Calculated properties

Calculations on a (21-30)-oriented surface of hexagonal LiCu3AlSbO6 [P-6c2] with r2SCAN meta-GGA (remark: may be polar) yield a surface energy γ of 1.1 J/m^2.
With r2SCAN+rVV10, we obtain for a (21-30)-oriented surface of hexagonal GaWO3(OH)3 [P6_3] a surface energy γ of 0.8 J/m^2.
With r2SCAN+rVV10, we obtain for a (1 1 1)-oriented surface of cubic Ce2Ac2O7 [Fd-3m] (remark: may be polar) a surface energy γ of 1.4 J/m^2.
With r2SCAN+rVV10, we obtain for a (0 2 1)-oriented surface of monoclinic C3AsN3F8 [C2/c] a surface energy γ of 0.1 J/m^2.
Calculations on a (1 1 0)-oriented surface of orthorhombic ordered Cs0.5Rb0.5F [Pnma] with r2SCAN meta-GGA yield a surface energy γ of 0.3 J/m^2.
With r2SCAN meta-GGA, we obtain for a (1 1 6)-oriented surface of tetragonal GaAl2Sb3 [I-4m2] a surface energy γ of 0.6 J/m^2.
With r2SCAN meta-GGA, we obtain for a (0 0 1)-oriented surface of monoclinic SrSc2Hf2N5 [C2/m] a surface energy γ of 1.2 J/m^2.
Calculations on a (30-32)-oriented surface of hexagonal Ni3Pt3GeSi2 [P-62m] (treated as non-magnetic) with r2SCAN meta-GGA yield a surface energy γ of 1.6 J/m^2.
Calculations on a (1 0 1)-oriented surface of orthorhombic BaAg5Al7 [Imm2] (alt. termination) with r2SCAN meta-GGA yield a surface energy γ of 0.8 J/m^2.
Calculations on the (010) surface of AcSCl [Pbca] with r2SCAN+rVV10 yield a surface energy γ of 0.4 J/m^2.
With r2SCAN meta-GGA, we obtain for a (11-20)-oriented surface of trigonal WNiP8 [P-31c] (treated as non-magnetic) a surface energy γ of 1.1 J/m^2.
With r2SCAN meta-GGA, we obtain for a (1 0 1)-oriented surface of tetragonal AgCuCdSiSe4 [I-4] a surface energy γ of 0.4 J/m^2.